## NaBaBi [P4/nmm]
vdW-DF3-opt2 results
calculated band gap: 0.33 eV

## monoclinic SnHfO$_3$ [P2$_1$/m], at the lattice parameters of PbHfO$_3$
PBEsol results
calculated band gap: 1.88 eV

## monoclinic Cs$_2$Li$_2$ThO$_4$ [C2/m], at the lattice parameters of Rb$_2$Li$_2$ThO$_4$
HLE16 results
calculated band gap: 3.81 eV

## Lu2BiAsO8 [C2], +2.4% biaxial strain in the (001) plane
HSE06 results
remark: doubtful: the cells may differ in a second way, such as a distortion that only some of them made, so their differences needn't come from the stated change
calculated band gap: 3.01 eV

## rhombohedral SrBi$_2$ZrO$_6$ [R3], at p = 4 GPa
r2SCANh results
calculated band gap: 4.13 eV

## trigonal InGa$_5$Sb$_6$ [P3m1], (10$\bar{1}$0)-plane biaxial strain: -2%
r²SCAN results
calculated band gap: 0.00 eV

## Cs2H2S [I4/mmm], on the lattice of Rb2H2S
HSE06 results
calculated band gap: 3.55 eV

## Co6ZnGaSn4 [P6/mmm]
HSE06 results
calculated band gap: 0.00 eV